monoclinic CsAlSe₃ [Cc], under biaxial strain of +0.8% in the (001) plane | HSE06 | lattice constant b: 13.45 Å | density: 3.723 g/cm³ | mean distance to the nearest neighbour: 2.646 Å
PtZr2S3Se3 [P3m1] | GLLB-SC | mean electron effective mass: 0.62 m_e
tetragonal TaW₅Nb₂ [I4/mmm], keeping the TaW₅Mo₂ lattice | r2SCAN | mean distance to the nearest neighbour: 2.752 Å | mean distance from the Nb site to its 8 nearest neighbours: 2.752 Å
monoclinic LiSeSbS [Pm] | r2SCAN | volume: 23.4 Å³/atom